With hybrid DFT (HSE06), we obtain for gold replacing rhodium (Au(Rh)) in Nb₃Rh (#223) (12.5% Au-doped) a DOS within ~0.4 eV of E_F of 0.652 states/eV per atom.

Calculations on arsenic replacing selenium (As(Se)) in CuIn₂S₂Se₂ (#5) (1 out of 10) with DFT (PBEsol) yield a DOS within ~0.4 eV of E_F of 0.509 states/eV per atom.

Calculations on a neutral indium vacancy defect (Vac(In)) (site 1 of 3) in Ca₂CoIn₈ (#123) (33-atom simulation cell) with DFT (PBEsol) yield a DOS within ~0.4 eV of E_F of 0.518 states/eV per atom.

Calculations on a neutral gallium vacancy defect (Vac(Ga)) (site 1 of 3) in HfFe₆Ga₆ (#71) (26-atom simulation cell) with HSEsol yield a DOS within ~0.4 eV of E_F of 0.330 states/eV per atom, a spin polarization near E_F of -11.70 %, a total magnetic moment per cell of 29.67 μ_B and a maximum spin magnetic moment on a single atom of 2.891 μ_B.

Calculations on tin replacing bismuth (Sn(Bi)) in Cs₃Bi₂ (#15) (12.5% Sn-doped) with hybrid DFT (HSE06) yield a DOS within ~0.4 eV of E_F of 0.815 states/eV per atom.

With revTPSS, we obtain for neutral interstitial strontium (Srᵢ) in SrPtAl₆ (#123) (32-atom simulation cell) a DOS within ~0.4 eV of E_F of 0.285 states/eV per atom.

With OFR2, we obtain for Ru substituting for Cu (site 2 of 3) in Cu2C3S3 (P-1) (12.5% Ru) a DOS within ~0.4 eV of E_F of 0.310 states/eV per atom.

With GFN1-xTB (tight binding), we obtain for oxygen replacing sulfur (O(S)) (site 1 of 3) in Pt₃TeS₃Se₂ (#156) (1 out of 12) a DOS within ~0.4 eV of E_F of 0.223 states/eV per atom.

With DFT (PBEsol), we obtain for Ge₃Si₄C₃ (#8) a DOS within ~0.4 eV of E_F of 0.126 states/eV per atom.

With DFT (PBEsol), we obtain for a neutral aluminum vacancy defect (Vac(Al)) (next to 9 Al, 1 Ru and 2 Y) in YRuAl₁₁ (#2) (26-atom simulation cell) a DOS within ~0.4 eV of E_F of 0.403 states/eV per atom.

With DFT (LDA), we obtain for Ca₃ZnAl₃Ge₂ (#157) a DOS within ~0.4 eV of E_F of 0.324 states/eV per atom.

Calculations on hafnium replacing lanthanum (Hf(La)) (site 2 of 2) in La₆P₅S (#12) (1 out of 18) with HISS (remark: doubtful) yield a DOS within ~0.4 eV of E_F of 0.193 states/eV per atom.

Calculations on Sr₂Cu₄Ga₃Sn (#115) with r2SCAN+SOC yield a DOS within ~0.4 eV of E_F of 0.418 states/eV per atom.

With r2SCAN-L, we obtain for Hf₆C₃N₂O (#12) a DOS within ~0.4 eV of E_F of 0.235 states/eV per atom.

Calculations on MnCo₅Al₄ (#123) with DFT (PBEsol) yield a DOS within ~0.4 eV of E_F of 0.556 states/eV per atom, a spin polarization near E_F of 40.34 % and a maximum spin magnetic moment on a single atom of 2.638 μ_B.

With BEEF-vdW, we obtain for carbon replacing nitrogen (C(N)) (next to 2 Ta, 3 Ti and 1 Zr) in ZrTi₂TaN₄ (#10) (1 out of 16) a DOS within ~0.4 eV of E_F of 0.400 states/eV per atom.

Calculations on iodine replacing tellurium (I(Te)) (5-fold site) in La₄Te₇ (#35) (1 out of 21) with r2SCAN+D3(BJ)-ATM yield a DOS within ~0.4 eV of E_F of 0.169 states/eV per atom.

Calculations on InGa₂ (#227) with vdW-DF3-opt2 (remark: doubtful) yield a DOS within ~0.4 eV of E_F of 0.469 states/eV per atom.

Calculations on a neutral iridium vacancy defect (Vac(Ir)) in Ir₂AuTe₄ (#227) (56-atom simulation cell) with optB88-vdW yield a DOS within ~0.4 eV of E_F of 0.454 states/eV per atom.

Calculations on lanthanum replacing calcium (La(Ca)) in CaPd₂Sb (#62) (1 out of 8) with hybrid DFT (HSE06) yield a DOS within ~0.4 eV of E_F of 0.233 states/eV per atom.

With DFT (PBEsol), we obtain for BaZn₂Bi₂ (#139) a DOS within ~0.4 eV of E_F of 0.275 states/eV per atom.

With r2SCAN+SOC, we obtain for Hf₃Ge₂ (#127) a DOS within ~0.4 eV of E_F of 0.607 states/eV per atom.

Calculations on neutral vanadium on the titanium site in TiV₂Ru (#216) (32-atom simulation cell) with DFT (PBEsol) yield a DOS within ~0.4 eV of E_F of 1.093 states/eV per atom.

With DFT (r2SCAN), we obtain for palladium replacing cobalt (Pd(Co)) (site 4 of 6) in Ru₂Co₃ (#156) (5.56% Pd-doped) a DOS within ~0.4 eV of E_F of 0.904 states/eV per atom, a spin polarization near E_F of -32.94 %, a total magnetic moment per cell of 30.23 μ_B and a maximum spin magnetic moment on a single atom of 1.984 μ_B.